| compound | system | functional | remark | result |
|---|---|---|---|---|
| Sc at the Σ11 (113)[1-10] symmetric tilt grain boundary in fcc Cu | one solute atom per 0.85 nm² | DFT (PBEsol) | only its sign in r2SCAN was checked against measurements | Rice-Wang change in the work of separation per solute atom (negative if embrittling) (solute at its most stable site on either fracture surface) -0.24 eV |
| Mo (bcc) grain boundary (Σ3, twist, (110) plane) with P solute | 1 solute atom per 0.84 nm² | r2SCAN meta-GGA | only its sign was checked against measurements | Rice-Wang change in the work of separation per solute atom (negative if embrittling) (solute at its most stable site on either fracture surface) -2.03 eV; change in the work of separation per area (solute at its most stable site on either fracture surface) -0.39 J/m² |
| P at the Σ13 symmetric tilt grain boundary of hcp Ru with boundary plane (31-40) and tilt axis [0001] | 1 solute atom per 0.83 nm² | RPBE | only its sign in r2SCAN was checked against measurements; the host has moments that may be an artifact | Rice-Wang change in the work of separation per solute atom (negative if embrittling) (solute at its most stable site on either fracture surface) -1.00 eV |